DFT results

crystal  symmetry  system  method  remark  E_f [eV]
Al₄TaNb₃O₁₆  Immm  V_{Al}⁰ defect (site 2 of 2), supercell size: 24 atoms, reference: pure elements  DFT (LDA)  doubtful: it includes the strain energy of another functional's geometry  12.55
Ru  Fm-3m  Oᵢ⁰ defect, supercell size: 27 atoms, reference: pure elements  MACE-MPA-0 (machine-learned potential)  -  0.51
PtPdGe2  Pmn21  neutral Pt vacancy, 32-atom cell, from the pure elements  PET-MAD-S 1.6 (machine-learned potential)  -  1.75
In3Al2P4As  Cm  neutral In vacancy (next to 1 As and 3 P), 30-atom cell, from the pure elements  MACE-MPA-0+D3(BJ) (machine-learned potential)  -  2.88
Ti₂CN  P4/mmm  V_{Ti}⁰ defect (next to 2 C and 4 N), supercell size: 32 atoms, reference: pure elements  PET-MAD-S 1.6 (machine-learned potential)  -  5.55
MgB2TiO6  R-3  neutral Ti-on-Mg antisite, 40-atom cell, from the pure elements  TPSS  doubtful: it includes the strain energy of another functional's geometry  0.92
BiAgSeTe  R3m  V_{Te}⁰ defect, supercell size: 28 atoms, reference: pure elements  DFT-PBE  -  1.16
GeSi₂N₄  Imma  V_{Si}⁰ defect (6-fold site), supercell size: 28 atoms, reference: pure elements  DFT-PBEsol  -  9.22
Mg₄Zn₃O₇  Cm  V_{Zn}⁰ defect (site 3 of 3), supercell size: 28 atoms, reference: pure elements  DFT-PBEsol  -  4.75
MgCd₂Zn₃O₆  P3m1  Znᵢ⁰ defect, supercell size: 36 atoms, reference: pure elements  PBEsol+D3(BJ)  doubtful: it includes the strain energy of another functional's geometry  0.91
Heusler LiPd₂Ge  Fm-3m  V_{Ge}⁰ defect, supercell size: 32 atoms, reference: pure elements  DFT (r2SCAN)  doubtful  1.96
HfSnO4  F-43m  neutral Hf vacancy, 24-atom cell, from the pure elements  DFT-PBE  -  17.57